DFT results

DFT (r2SCAN) predicts that Ir6La4O19 in No. 197 has a net magnetic moment of 0.07 μB/atom.
r2SCAN+rVV10 gives Ba4SbTe2 in No. 141 a net magnetic moment of 0.13 μB/atom.
r2SCAN+rVV10 predicts that BrH2Np in No. 166 has a net magnetic moment of 0.00 μB/atom.
DFT (r2SCAN) gives AgCrPd6 in No. 123 a net magnetic moment of 0.00 μB/atom.
DFT (r2SCAN) gives Ag6F12Zr in No. 148 a net magnetic moment of 0.11 μB/atom.
r2SCAN+U+rVV10 predicts that Cs2FeBr4 in P-1 has a net magnetic moment of 0.00 μB/atom.
r2SCAN+rVV10 predicts that Cu2K2Se4U in No. 12 has a net magnetic moment of 0.00 μB/atom.
DFT (r2SCAN) gives MoSc4Si3 in No. 140 a net magnetic moment of 0.00 μB/atom.
r2SCAN+rVV10 gives K2NaNpCl6 in P21/c a net magnetic moment of 0.40 μB/atom.
DFT (r2SCAN) predicts that Fe6SnY12 in No. 204 has a net magnetic moment of 0.47 μB/atom.
r2SCAN+U gives Pu2OCl3 in C2/m a net magnetic moment of 0.00 μB/atom.
r2SCAN+U gives Ca5Y3Mn3Ti5O24 in P1 a net magnetic moment of 0.30 μB/atom.
DFT (r2SCAN) predicts that Ge4NiRh3Y2 in No. 115 has a net magnetic moment of 0.10 μB/atom.
r2SCAN+rVV10 gives Cl4F2K2Os in No. 139 a net magnetic moment of 0.00 μB/atom.
r2SCAN+U gives As2BaO8V in No. 14 a net magnetic moment of 0.00 μB/atom.
r2SCAN+U gives Ba3O8Ti2Y in No. 2 a net magnetic moment of 0.00 μB/atom.
DFT (r2SCAN) predicts that CuFe3Pt6 in No. 11 has a net magnetic moment of 1.18 μB/atom.
DFT (r2SCAN) gives Ni2PtRu in No. 119 a net magnetic moment of 0.34 μB/atom.
r2SCAN+rVV10 predicts that Rb2USnS4 in P2/m has a net magnetic moment of 0.00 μB/atom.
r2SCAN+U predicts that CoFe3Sb2(PO4)6 in R3 has a net magnetic moment of 0.03 μB/atom.
DFT (r2SCAN) gives Ag3O8P2 in No. 14 a net magnetic moment of 0.00 μB/atom.
DFT (r2SCAN) predicts that GaLaSc in No. 62 has a net magnetic moment of 0.00 μB/atom.
DFT (r2SCAN) gives Al2GeLa2 in No. 63 a net magnetic moment of 0.11 μB/atom.
DFT (r2SCAN) predicts that As2CsFeRu in No. 119 has a net magnetic moment of 0.00 μB/atom.